Simulation summary

r2SCAN0 run on Ga4PAs2Sb in P-42m finished: theoretical minimum vertical band gap = 1.738 eV